First-principles data

## Rb2SrSb4O12 [R-3]
r2SCAN+rVV10 results
weighted surface energy γ̄ (Wulff shape): 0.56 J/m²
percentage of total facet area from the dominant form in the equilibrium morphology: 52 %
equilibrium morphology flatness: 2.92
elongation of the Wulff shape: 1
sphericity (Wulff construction): 0.77
formation energy E_f of 5 nm NPs: -1.871 eV atom⁻¹

## open-framework Si (Si24)
r²SCAN results
weighted surface energy γ̄ (Wulff shape): 1.28 J/m²
percentage of total facet area from the dominant form in the equilibrium morphology: 22 %
equilibrium morphology flatness: 1.05
elongation of the Wulff shape: 1.15
sphericity (Wulff construction): 0.95
formation energy E_f of 5 nm NPs: 0.328 eV atom⁻¹
experiment: Si (Fd-3m): surface energy 1.23 J/m² ({111} implied)